Crystal & Symmetry & Method & Energy above hull [meV/atom] & Cohesive energy [eV/atom] & Density [g/cm³] & Formation energy with spin-orbit coupling [eV/atom] \\
\hline
KHgRu$_2$O$_8$ & P$\bar{1}$ & r²SCAN & 90 & 3.97 & 5.06 & -0.916 \\